{"formula": "hydroxylated α-quartz SiO2(10-10) with 7.6 vicinal silanols nm⁻²", "case": "etch step (*O)Si(OH)3 + H2O(g) + H2O(g) → *OH + H2O(g) + Si(OH)4(g) (H2O breaking the last Si-O back bond, with a second H2O as the proton's relay; once the site has reacted with 2 H2O), cell area 1.31 nm²", "xc": "HSE06-D3(BJ)//r2SCAN+rVV10 with a ωB97M-V cluster correction", "remark": "r2SCAN+rVV10 missed its lab check on barriers; a better way to the gas may need less; a higher saddle may lie on the way; other bonds change too", "overall barrier (largest rise from any state to a later one, desorption included) [eV]": 2.27}